Simulation summary

HfNi2Si2 in I4/mmm, -1.5% uniaxial strain along [100]; GGA-PBEsol; average DOS within approximately ±0.2 eV of the Fermi level 0.540 states/eV per atom; strain energy 1.616 meV/atom; σ (uniaxial, tension positive) -2.564 GPa
Ge6O in P-31m; HSE (remark: doubtful); average DOS within approximately ±0.2 eV of the Fermi level 0.429 states/eV per atom
ScFeLa2Se6 in Fm-3m, under an applied pressure of 2 GPa; GGA-PBEsol; average DOS within approximately ±0.2 eV of the Fermi level 0.567 states/eV per atom; spin polarisation near the Fermi level -81.90 %; maximum atom-resolved spin moment 0.868 μB
GaInHf4N2 in P-6m2; r²SCAN; average DOS within approximately ±0.2 eV of the Fermi level 0.288 states/eV per atom
AgZrSc4 in P4/mmm, (001) in-plane biaxial strain of +1.6%; r²SCAN; average DOS within approximately ±0.2 eV of the Fermi level 1.381 states/eV per atom; strain energy 2.625 meV/atom; mean in-plane stress (negative in compression) 1.152 GPa
PtMnFe2 in Fm-3m; WC; average DOS within approximately ±0.2 eV of the Fermi level 0.767 states/eV per atom; avg. Fermi velocity vF 3.070 10⁵ m/s; spin polarisation near the Fermi level -44.47 %; maximum atom-resolved spin moment 3.081 μB
InAg in P6/mmm; WC; average DOS within approximately ±0.2 eV of the Fermi level 0.366 states/eV per atom
MnAl in P4/mmm, +1.5% uniaxial strain along [110]; PBEsol+SOC; average DOS within approximately ±0.2 eV of the Fermi level 0.551 states/eV per atom; maximum atom-resolved spin moment 2.258 μB; maximum absolute m_orb over all atomic sites 0.031 μB [experiment: unstrained MnAl (τ, P4/mmm): ordered moment = 1.94 μB (for Mn)]
CrVCaB6 in Imm2, (001) in-plane biaxial strain of -1.6%; r²SCAN; average DOS within approximately ±0.2 eV of the Fermi level 0.360 states/eV per atom; strain energy 6.898 meV/atom; mean in-plane stress (negative in compression) -7.544 GPa
Ta3MnB4 in Pmm2; r²SCAN; average DOS within approximately ±0.2 eV of the Fermi level 0.262 states/eV per atom; spin polarisation near the Fermi level 29.46 %; maximum atom-resolved spin moment 2.778 μB
MoNi7 in P-6m2, +1% biaxial strain in the (0001) plane; HSE12s; average DOS within approximately ±0.2 eV of the Fermi level 0.593 states/eV per atom; strain energy 2.756 meV/atom; mean in-plane stress (negative in compression) 3.931 GPa
Sn3Ge2Si3 in P3m1, under an applied pressure of 1 GPa; MGGAC; average DOS within approximately ±0.2 eV of the Fermi level 0.122 states/eV per atom
Mo4Ta2Nb3 in P-3m1; r²SCAN (remark: doubtful); average DOS within approximately ±0.2 eV of the Fermi level 0.675 states/eV per atom
Zn3Hf5 in P4/mmm, (001) in-plane biaxial strain of -3%; rSCAN (remark: doubtful: the k-mesh, or the interpolation on it, may be too coarse); average DOS within approximately ±0.2 eV of the Fermi level 0.575 states/eV per atom
Ga4PtIrSr2 in Amm2, (001) in-plane biaxial strain of -0.75%; LDA; average DOS within approximately ±0.2 eV of the Fermi level 0.457 states/eV per atom
GaAu2Cd in P63/mmc; HSE; average DOS within approximately ±0.2 eV of the Fermi level 0.167 states/eV per atom